Simulation summary

crystal & symmetry & case & functional & remark & result \\
\hline
the reaction Ru(dmbd)(CO)3* → Ru(CH3C(CH2)C(CH2)CH2)(CO)3* + H* on Ru(10-15) precovered with 11.8 H per nm² & - & 1.69 nm² cell, dmbd: 2,3-dimethylbutadiene & harmonic transition-state theory on optB88-vdW//rev-vdW-DF2 & the same calculation in rev-vdW-DF2 missed its lab check on clean surfaces' barriers; an adsorbed state may be short-lived; it may split as it lands; may be too fast, as any rise to the separated fragments isn't counted & log₁₀ of the forward rate constant kf (s⁻¹) at 200 °C -4.6; log₁₀ of the forward rate constant kf (s⁻¹) at 300 °C -1.7; log₁₀ of the forward rate constant kf (s⁻¹) at 400 °C 0.3 \\
orthorhombic antimony selenide & Pnma, orthorhombic & Ta(Sb), Wyckoff position 4c, coordinated by 5 Se at an average distance of 2.84 Å & r²SCAN+rVV10 & this charge state isn't settled & Bader charge of the Ta atom in charge state +2 1.85 e; Bader charge of the Ta atom in charge state +1 1.82 e; Bader charge of the Ta atom in charge state -2 1.81 e \\
Y:HfO₂ in the antipolar Pbca phase with 12.5% cation-site substitution and compensating vacancies on 3.12% of the O sublattice, dopants filling adjacent polar-phase (001) cation planes in turn & - & no external stress, supercell composition Hf₂₈Y₄O₆₂ & r2SCAN & - & shortest lattice parameter of the pseudocubic cell 5.056 Å; length of the middle pseudocubic axis 5.114 Å; longest pseudocubic lattice parameter 5.231 Å \\
the reaction SiHCl3* → SiHCl2* + Cl* on Si-terminated NbSi2(10-12) precovered with 5.2 I per nm² & - & 1.53 nm² cell & harmonic transition-state theory on r²SCAN+rVV10//rev-vdW-DF2 & the same calculation in rev-vdW-DF2 missed its lab check on clean surfaces' barriers; the surface itself rearranges & log₁₀ of the forward rate constant kf (s⁻¹) at 200 °C -6.3; log₁₀ of the forward rate constant kf (s⁻¹) at 300 °C -3.1; log₁₀ of the forward rate constant kf (s⁻¹) at 400 °C -0.9 \\
A-type lanthanum oxide & - & Y(La)–Hf(La) pair, charge 0, spin 1/2, about C1 symmetry, nucleus: La with 7 O at 2.34 to 2.67 Å, 6.59 Å from the atom with the most spin & PBEsol on HSE06 geometries & the isotropic part lacks core polarization & isotropic hyperfine constant a_iso of ¹³⁹La 19.5 MHz; axial component T of the ¹³⁹La A-tensor (A∥ = a_iso + 2T) -0.41 MHz \\
displacement of one H₂O from aqueous [V(H₂O)₆]³⁺ by SO₄²⁻ to form [V(SO₄)(H₂O)₅]⁺ & - & ligand, in any protonation state: sulfate & PBE0-D3(BJ)/SMD//B3LYP-D4 with 12 explicit outer waters & the same calculation in ωB97M-V/SMD missed its lab check; the method's mean absolute error on like measurements is 3.3 log units & log stability constant (log₁₀ K) at 25 °C 7.0 \\
interstitial oxygen close to the interface of o-HfO₂(100) with amorphous SiO₂ & - & 0.1 Å into the orthorhombic HfO2 from interface 1, bonded to 1 Hf + 1 O at charge +1, bonded to 1 Hf + 1 Si at charge -2 & HSE06 & one site in one model; this method missed its lab check & Fermi contact coupling of 17O at the atom carrying the most spin, charge state -1 -42.9 MHz \\
gas-phase oxidative addition Ir(EtCp)(CO) + NH3 → IrH(EtCp)(NH2)(CO) & - & - & PBE0-D3(BJ)//ωB97X-D3(BJ) & the same calculation in ωB97M-V missed its lab check on transition metals' reaction enthalpies; strong spin-orbit coupling is left out & enthalpy change of the reaction at 298 K -139.9 kJ mol⁻¹ \\
antiferrodistortive strontium titanate & - & Mo(Ti), net magnetization 2 μB (q = 0), 3 μB (q = -1) & HSE06 & depends on the cell's size; may include a distortion of the host itself; such energies were too low in their lab check & vertical photoionization energy for electron emission from charge state -1 1.19 eV; vertical PL energy, valence band hole captured by the defect at q = -1 2.16 eV \\
a bilayer of GaSe-type GaInSe2 (Se-Ga-In-Se from the bottom) sliding from AbbA BccB to AbbA CaaC stacking & - & sites lettered from the bottom, anions in capitals & optB86b-vdW & not checked against measurements; sensitive to the choice of valence shells & interlayer binding energy (in AbbA BccB stacking) 18.94 meV/Å²; sliding barrier (out of AbbA BccB stacking) 19.15 meV per unit cell; sliding barrier per area (out of AbbA BccB stacking) 1.459 meV/Å²; sliding barrier (out of AbbA CaaC stacking) 14.82 meV per unit cell; peak interlayer shear stress (out of AbbA BccB stacking) 319 MPa \\
Cl grain-boundary diffusion in the Σ = 11 (113)[1-10] symmetric tilt GB of FCC Rh & - & - & RPBE & the same calculation in r2SCAN missed its lab check & relative energy of substitutional Cl, referenced to the most stable Cl state there 0.00 eV; energy of the Cl_Rh–V_Rh pair relative to the most stable Cl state there 0.46 eV; energy of the Cl interstitial/interstitialcy relative to the lowest-energy Cl configuration there 1.64 eV \\
HF/HfSi(210) adsorption system (Si-terminated surface, crystal axes chosen so that b < c < a) & - & - & optB88-vdW//rev-vdW-DF2 & the same calculation in rev-vdW-DF2 missed its lab check & adsorption energy, with more negative values meaning stronger binding -0.65 eV \\
diamond (carbon) & - & Be(C), charge +1, spin 3/2, about Td symmetry, nucleus: C with 4 C at 1.54 Å, 4.36 Å from the atom with the most spin, mean of 12 alike & DD-PBE0 on HSE06 geometries & - & A_iso(¹³C) -1.11 MHz; dipolar ¹³C hyperfine coupling constant T (A∥ = a_iso + 2T) 0.23 MHz; net spin within the atom's Voronoi cell 0.002 electrons \\
amorphous oxide with a metal composition of In:Ga:Zn = 2:1:3 & - & Zn atom (bonded to 4 O at 1.97 to 2.00 Å), quenched sample no. 4, free of defects & r2SCAN & such values missed their lab check; a learned potential made the glass & ⁶⁷Zn quadrupole coupling C_Q (eQV_zz/h) -9.5 MHz; EFG tensor asymmetry 0.39 \\
clean β-Ga₂O₃(010) surface & - & band of the rock of CH3 bonded to N (the 3rd highest in wavenumber of 3 such; 2 modes per cell) at the reacting site after the step SiMe3(NMe2) → SiMe3* + NMe2*, supercell cross-section 1.4 nm² & PBEsol & such values missed their lab check in r2SCAN+rVV10; the product may have lower forms & intensity-weighted band center in the harmonic approximation 1102 1/cm \\
the reaction Si2H6* → SiH3SiH2* + H* on Co/Si-terminated CoSi(100) precovered with 3.2 Me-amd per nm² & - & 1.56 nm² cell, Me-amd: N,N'-dimethylacetamidinate & rev-vdW-DF2 & this method missed its lab check on clean surfaces' barriers; it may split as it lands; the layer has a lower arrangement that the search missed & ETS − EIS, with the adsorbed reactant as initial state 0.11 eV \\